Simulation summary

We ran rev-vdW-DF2 on a parallel bilayer of MoS2 sliding from AbA BcB to AbA CaC stacking (at -2% biaxial strain, sites lettered from the bottom, anions in capitals) (remark: not checked against measurements; sensitive to the choice of valence shells) and found that its interlayer binding energy is 22.76 meV/Å², its sliding barrier is 14.89 meV per unit cell, its sliding barrier per area is 1.789 meV/Å² and its peak interlayer shear stress is 507 MPa.

We ran LDA on a 5-layer stack of InSe in AbbA BccB CaaC AbbA BccB stacking (registry given bottom first, anions in caps) (remark: not checked against measurements; the LDA lacks long-range dispersion) and found that its interlayer binding energy (per interface) is 10.20 meV/Å².

When a 4-layer stack of H-MoTe2 in AbA BcB AbA BaB stacking (registry given bottom first, anions in caps) is calculated with r2SCAN+rVV10 (remark: not checked against measurements), the interlayer binding energy (per interface) is 21.96 meV/Å², the electrostatic potential step (vacuum above minus below) is 0.2 mV and the out-of-plane 2D polarization (positive upward) is 0.002 pC/m.

When an antiparallel bilayer of GaSe-type AlS on H-MoTe2 sliding from AbA BaaB to AbA CbbC stacking (bottom-up stacking notation, uppercase anions, strained into a commensurate 1×1 cell) is calculated with LDA (remark: not checked against measurements; the LDA lacks long-range dispersion), the interlayer binding energy (in AbA BaaB stacking) is 10.40 meV/Å².

We ran r2SCAN+rVV10 on 4L-WSe₂ (AbA BcB AbA BaB) (registry given bottom first, anions in caps) (remark: not checked against measurements) and found that its interlayer binding energy (per interface) is 22.03 meV/Å², its electrostatic potential step (vacuum above minus below) is 0.6 mV and its out-of-plane 2D polarization (positive upward) is 0.005 pC/m.

When a 5-layer stack of MoSe2 in AbA BcB CaC AbA BcB stacking (sites lettered from the bottom, anions in capitals) is calculated with LDA (remark: not checked against measurements; the LDA lacks long-range dispersion), the interlayer binding energy (per interface) is 12.87 meV/Å².

We ran LDA on a 5-layer stack of BN in Ab Bc Ab Bc Ab stacking (registry given bottom first, anions in caps) (remark: not checked against measurements; the LDA lacks long-range dispersion) and found that its interlayer binding energy (per interface) is 10.30 meV/Å².

When an antiparallel-stacked ZrSe₂ bilayer (interlayer sliding, AbC AcB → AbC BaC) (registry given bottom first, anions in caps) is calculated with optB86b-vdW (remark: not checked against measurements; sensitive to the choice of valence shells), the interlayer binding energy is 21.52 meV/Å², the sliding barrier is 13.03 meV per unit cell, the sliding barrier per area is 1.062 meV/Å² and the peak interlayer shear stress is 246 MPa.